formula  case  method  remark  largest harmonic wavenumber of the guest species with the host immobilized [cm⁻¹]  2nd highest harmonic normal-mode frequency of the gas species with the glass network fixed [cm⁻¹]  ω_harm of the guest (3rd highest mode, fixed host) [cm⁻¹]  harmonic wavenumber ν̃ of the 4th highest guest mode in a rigid glass matrix [cm⁻¹]  harmonic wavenumber ν̃ of the 5th highest guest mode in a rigid glass matrix [cm⁻¹]
a-As2Se3  one H2 molecule, at the transition state in the bottleneck of one simulation cell, centered 1.98 Å from the nearest atom of the unperturbed glass, shortest contact H···Se 2.56 Å  r2SCAN+rVV10  a learned potential made the glass  4300  640  420  320  270